Calculated properties

Q: What does PBEsol give for a neutral silicon monovacancy (site 2 of 5) in trigonal CSi5 (space group No. 156) (24-atom cell, Si-rich)?
A: The formation energy is 1.67 eV.

Q: What does MACE-MPA-0 (machine-learned potential) give for tetragonal AgCo2Ta (space group No. 123)?
A: The formation energy is 0.14 eV per atom.

Task: estimate the rev-vdW-DF2 result for bismuth on the molybdenum site (next to 6 Te) in orthorhombic Mo3Se2Te6W (space group No. 25) (1 in 6).
Answer: lattice constant a 3.515 Å, lattice constant b 14.51 Å, lattice constant c 6.003 Å, mean distance from the doped site to its 6 nearest neighbours 3.079 Å and change in volume per atom 5.468 %

Q: What does GFN1-xTB (tight binding) give for antimony on the sulfur site (next to 3 W) in hexagonal NbS4W (space group No. 187) (1 in 16)?
A: The density of states within about 0.4 eV of the Fermi level is 0.595 states/eV per atom.

Q: What does rev-vdW-DF2 give for monoclinic niobium diphosphide (NbP2) (space group No. 12)?
A: The volume is 16.1 Å³ per atom.

Q: What does PBE give for the tetragonal Ge2IrNiPd2 (001) surface (space group No. 115) (19.1 Å film) (remark: doubtful: it includes the strain energy of another functional's geometry)?
A: The surface energy is 1.16 J/m².

Q: What does PBEsol give for neutral oxygen in an interstitial position in rocksalt zirconium mononitride (space group No. 225) (32-atom cell, N-rich) (remark: doubtful: it includes the strain energy of another functional's geometry)?
A: The formation energy is -0.65 eV.

Task: estimate the LDA result for tetragonal SSiTh (space group No. 139) (remark: doubtful).
Answer: density of states within about 0.4 eV of the Fermi level 0.209 states/eV per atom

Q: What does PBEsol give for orthorhombic Hf2Ni3Si4 (space group No. 64)?
A: The theoretical band gap is 0.00 eV.

Q: What does HSE06 give for a neutral F vacancy in Li4NF (space group I41/a) (24-atom cell)?
A: The theoretical gap between filled and empty levels is 0.807 eV, the net spin moment of the cell is 1 μB and the largest spin moment on one atom is 0.038 μB.

Task: estimate the HSE06@PBE result for a two-dimensional crystal of trigonal SSeZr (space group No. 156) (1 layer).
Answer: ionization potential 6.25 eV

Q: What does PBE+D3(BJ) give for a neutral selenium monovacancy in trigonal MoS3SeW (space group No. 156) (24-atom cell)?
A: The mean outward shift of the defect site's first shell of neighbours is -0.064 Å and the largest shift of a host atom is 0.081 Å.

Task: estimate the LDA result for the (10-10) surface of PdTe2 (space group P-3m1) (14.0 Å film) (remark: doubtful: it includes the strain energy of another functional's geometry).
Answer: surface energy 0.79 J/m²

Task: estimate the rSCAN result for orthorhombic Si4TaTi3 (space group No. 47) (remark: doubtful: it includes the strain energy of another functional's geometry).
Answer: formation energy -0.46 eV per atom

Q: What does PBE give for a neutral fluorine monovacancy (next to 6 Cs) in cubic ordered Cs0.75Rb0.25F (space group No. 221) (32-atom cell, from the pure elements) (remark: doubtful: it includes the strain energy of another functional's geometry)?
A: The formation energy is 6.06 eV.

Task: estimate the vdW-DF-cx result for monoclinic Mg2S3Te3Zn4 (space group No. 8) (remark: doubtful: it includes the strain energy of another functional's geometry).
Answer: energy of mixing from Mg2STe and Zn2STe in the P3m1 structure 8.532 meV/atom